First-principles data

Cccm SrGa2Te4(010) on P-3m1 MgAl2C2(0001) | r²SCAN+rVV10 with HSE06 band edges | valence offset (film less substrate) -0.23 eV | conduction offset (film less substrate) -1.91 eV
cubic SrZrO3(110)/KSmS2(10-14) | r²SCAN+rVV10 with HSE06 band edges (remark: 4f levels left out) | valence offset (film less substrate) -1.66 eV | conduction offset (film less substrate) 0.09 eV
I-4 ZnGa2S4(100) on Pbcn BiVO4(010) | r²SCAN+rVV10 | work of separation 0.25 J/m² | shortest distance across 1.91 Å | interface dipole 0.95 eV
Ta2C(01-11)/NaMgF3(001) junction | r²SCAN+rVV10 (remark: this method failed a lab check: work of separation) | work of separation 0.98 J/m²
hexagonal YSi2(11-20) contact on BaO2H2(001) | r²SCAN+rVV10 with HSE06 band edges (remark: this method failed a lab check: a barrier's change between two metals on one substrate) | electron barrier 2.55 eV | hole barrier 3.93 eV
a-Si0.6Ca0.4O1.6 on top of GaP | dielectric-dependent PBE0 (remark: a learned potential made the glass; this method failed its lab check) | calculated insulator gap 7.885 eV
P42/mnm ZnF2(110) on Fm-3m CaF2(110) | r²SCAN+rVV10 | work of separation 0.72 J/m² | shortest distance across 1.92 Å | interface dipole 2.08 eV
amorphous SiO2/largely crystalline HfO2 with an oxide layer of 75% Ce and 25% Ga | r²SCAN with HSE06's opening (remark: a learned potential made the glass) | calculated slab gap 2.706 eV
substitutional Ga on the Ge/Si site at the PtSi(110)/Si0.5Ge0.5(111) interface, 1.25×10¹⁴ cm⁻² | r2SCAN (remark: an idealized interface; this method failed its lab check) | energy relative to the main interface site (in place of Si, in the fourth atomic layer of PtSi) 0.00 eV | energy relative to the main interface site (in place of Si, in the interior of PtSi) -0.09 eV
interface of LaAlO3 with YxBi1−xAlO3 (x = 0.5), (001) orientation, at the in-plane lattice constant of LaAlO3 | a dielectric-dependent hybrid + spin-orbit coupling (remark: this method failed a lab check: barrier for electrons) | electron barrier from the first layer into the second -0.389 eV
Pd3Te2(010)/TiNiSn(110) junction | r²SCAN+rVV10 (remark: this method failed a lab check: work of separation) | work of separation 2.40 J/m²
Pmmn CuTe(001) on R-3m KLaTe2(0001) | r²SCAN+rVV10 with HSE06 band edges (remark: this method failed a lab check: a barrier's change between two metals on one substrate) | electron barrier 2.04 eV | hole barrier -0.08 eV